{"formula": "amorphous In2O3", "case": "O atom (bonded to 4 In; 3.11 Å from the defect) at two interstitial H from a split H2 (charge 0; as one H on metal and a hydroxyl; the metals nearest to either H are In at 1.7 Å, In at 2.7 Å, In at 2.8 Å, In at 2.9 Å and In at 3.2 Å)", "xc": "HSE06 on r²SCAN geometries", "remark": "such values missed their lab check; a learned potential made the glass; includes a lasting rearrangement of the glass", "C_Q(¹⁷O) [MHz]": 2.89}
{"formula": "non-crystalline In–Ga–Zn oxide with [In]:[Ga]:[Zn] = 3:2:1", "case": "Ga atom (bonded to 5 O; 3.01 Å from the defect) at interstitial H (charge -1; as a hydroxyl; nearest metals In at 2.6 Å, Zn at 2.6 Å, In at 2.7 Å, Ga at 2.8 Å and Ga at 3.0 Å)", "xc": "DFT-r2SCAN", "remark": "such values missed their lab check; a learned potential made the glass; it may ionize in a larger cell; metals trap two of the electrons, and in HSE06 such forms are almost never as stable as charge +1", "nuclear quadrupole coupling constant C_Q of ⁷¹Ga [MHz]": -25.5, "electric-field-gradient (EFG) asymmetry η": 0.33}
{"formula": "SiH3CH3 adsorbed on the Ni/Si-terminated (111) surface of NiSi at an acetylacetonate precoverage of 1.9 nm⁻²", "case": "1.54 nm² cell, acac: acetylacetonate", "xc": "RPBE//rev-vdW-DF2", "remark": "the same calculation in rev-vdW-DF2 missed its lab check on clean surfaces; the clean surface's cell may differ in width", "change in E_ads with respect to the pristine surface (positive = less strongly bound) [eV]": 0.16}
{"formula": "alpha-Al2O3", "sg": "R-3c", "case": "C on O's site next to C on O's site, charge 0, spin 1, about C1 symmetry, nucleus: Al with 5 O at 1.86 to 2.01 Å and 1 C at 1.98 Å, 1.98 Å from the atom with the most spin, mean of 2 alike", "xc": "r²SCAN on HSE06 geometries", "²⁷Al nuclear quadrupole coupling constant (NQCC) [MHz]": -7.33, "atomic spin population (Voronoi partitioning) [electrons]": 0.066}
{"formula": "Gd-doped wurtzite GaN with Gd on 33.3% of cation sites", "case": "(0001) film at +1% biaxial strain, one quasi-random Ga32Gd16N48 cell, uniform polarization reversal through the layered hexagonal structure", "xc": "DFT-r2SCAN", "c-axis spontaneous polarization, half the polarization change on switching [μC/cm²]": 102.5}
{"formula": "short-circuited Ir/o-Hf0.5Zr0.5O2/Ir heterostructure (polar Pca2_1 phase, all layers (111)-oriented)", "case": "6 cation planes thick, ordered alloy, fcc Ir strained to fit the film, abrupt single-domain model, polarization counted from cubic fluorite, polarized from bottom to top, with one O vacancy just under cation plane 2 from the bottom (by its place in the cubic fluorite), on a site that is threefold in the bulk, one per 45 Å², neutral cell", "xc": "PBEsol with a finer k-mesh on r²SCAN+rVV10 geometries", "remark": "not checked against measurements; includes a local reversal of the film's polarization; the defect may be spread over several sites", "defect formation energy of the vacancy (chemical potential from O2 at 0 K, no correction applied) [eV]": 4.26}
{"formula": "amorphous InZnO_x (In/Zn = 2/1)", "case": "O atom (neighbours Zn at 2.06 Å (which has 4 O), In at 2.14 Å (3 O), In at 2.18 Å (6 O), In at 2.22 Å (6 O); 2.82 Å from the defect) at an O vacancy holding one H (charge -1; as H on metal; the missing O was bonded to 3 In; nearest metals In at 1.8 Å, In at 2.1 Å, In at 2.7 Å, In at 3.5 Å and In at 3.6 Å)", "xc": "LAK on r²SCAN geometries", "remark": "such values missed their lab check; a learned potential made the glass; it may ionize in a larger cell; metals trap two of the electrons, and in HSE06 such forms are almost never as stable as charge +1; the sign means little, as η is near 1", "C_Q(¹⁷O) [MHz]": 1.17, "electric-field-gradient (EFG) asymmetry η": 0.82}
{"formula": "amorphous In-Ga-Zn oxide (In:Ga:Zn = 2:3:1)", "case": "Ga atom (bonded to 5 O; 3.78 Å from the defect) at an O vacancy with one H 3.0 Å away (charge -1; as H on metal; the missing O was bonded to 2 Ga and 1 Zn; the metals nearest to the vacant site are Zn at 1.8 Å, In at 2.0 Å, In at 2.5 Å, Ga at 3.3 Å and Ga at 3.5 Å)", "xc": "HSE06 on r²SCAN geometries", "remark": "such values missed their lab check; a learned potential made the glass; metals trap two of the electrons, and in HSE06 such forms are almost never as stable as charge +1; includes a lasting rearrangement of the glass", "nuclear quadrupole coupling constant C_Q of ⁷¹Ga [MHz]": -15.9}
{"formula": "first intermediate in the aqueous cleavage of the Si-Si bond of Si(NH2)3-SiH3 (a cluster model of silicon-rich nitride) by HF2⁻", "case": "3 further explicit waters, etchant at 1 mol/L, associative path; at this point: adduct", "xc": "ωB97M-V/SMD//B3LYP-D4", "Wiberg index of the scissile Si–Si bond to the leaving group": 0.88, "IAO net charge q(Si) of the central atom [e]": 1.44, "IAO charge q(Si) of the leaving atom [e]": 0.27, "Si–F Wiberg index for the newly created bond": 0.46}
{"formula": "reaction Al(CH3CH(CH2)CH3)2Cl* → Al(CH3CH(CH2)CH3)2* + Cl* on Al/Cu-terminated θ-CuAl2(101)", "xc": "rev-vdW-DF2", "TS Al···Cl distance (bond cleavage) [Å]": 3.17, "abs(ν_imag) at the TS, rigid slab [cm^-1]": 44, "net adsorbate charge at the transition state from Bader analysis [e]": -0.32, "ZPE correction to Ea,fwd [eV]": -0.01}
{"formula": "gaseous Hf(NMe2)3(O2CH)⁺", "case": "doublet, cation of: tris(dimethylamido)(formato)hafnium", "xc": "ωB97X-D3(BJ)", "max. Hirshfeld spin on one NMe2 ligand": 0.92, "Hirshfeld spin population on the formato ligand": 0.00}
{"formula": "wet-etch reaction in which HF in water breaks the Si-Si bond of silicon modeled as a SiF3-SiH2OH cluster", "case": "3 further explicit waters, etchant at 1 mol/L, associative path", "xc": "r²SCAN-D4/SMD//B3LYP-D4", "remark": "this method missed its lab check; the change with temperature is unreliable", "base-10 logarithm of the per-bond Eyring rate in s⁻¹ at 80 °C and an etchant concentration of 1 mol L⁻¹": -1.8}
{"formula": "amorphous GaZnO_x (Ga/Zn = 1/2)", "case": "O atom (bonded to 2 Ga and 2 Zn; 3.70 Å from the defect) at an O vacancy (charge +2; the missing O was bonded to 1 Ga and 3 Zn; nearest metals Ga at 1.8 Å, Zn at 2.2 Å, Zn at 2.3 Å, Zn at 2.3 Å and Zn at 3.1 Å)", "xc": "DFT-r2SCAN", "remark": "not checked against measurements; a learned potential made the glass; without the cell's charged background, about 0.2 eV higher per unit of positive charge; with the core hole its sign may differ", "O 1s binding energy shift without final-state effects, relative to the O average in the defect-free film [eV]": 1.14, "change in the atom's initial-state O 1s binding energy on introducing the defect [eV]": 0.30}
{"formula": "amorphous InZnO_x (In/Zn = 5/1)", "case": "In atom (bonded to 6 O and 1 H; to 6 O without the defect; 2.28 Å from the defect) at an O vacancy holding two H (charge 0; as two H on metals; the missing O was bonded to 2 In and 1 Zn; nearest metals Zn at 1.9 Å, In at 2.2 Å, In at 2.4 Å, Zn at 3.2 Å and In at 3.4 Å)", "xc": "DFT-r2SCAN", "remark": "such values missed their lab check, which had only other elements; a learned potential made the glass; the structure isn't a minimum in HSE06", "¹¹⁵In C_Q [MHz]": -286, "electric-field-gradient (EFG) asymmetry η": 0.87}
{"formula": "amorphous InGaO_x (In/Ga = 3/1)", "case": "O atom (bonded to 3 In; 3.24 Å from the defect) at an O vacancy holding one H (charge +1; as H on metal; the missing O was bonded to 3 In and 1 Ga; nearest metals In at 2.1 Å, In at 2.1 Å, Ga at 2.4 Å, In at 2.6 Å and In at 3.6 Å)", "xc": "DFT-r2SCAN", "remark": "such values missed their lab check; a learned potential made the glass", "C_Q(¹⁷O) [MHz]": 4.97, "electric-field-gradient (EFG) asymmetry η": 0.79}
{"formula": "amorphous GeSe network", "case": "reaction Ge-Se + H2 → Ge-H + H-Se of one molecule with one Ge-Se bond, at one 2.48 Å bond picked for a low transition state, with the attacked Ge bonded to 2 Se and 2 Ge, and the leaving Se to 2 Ge at an angle of 86° to the bond", "xc": "r²SCAN+rVV10", "remark": "not checked against measurements; a learned potential made the glass", "energy of the molecular precursor state relative to the gas-phase molecule plus the empty glass [eV]": 0.02}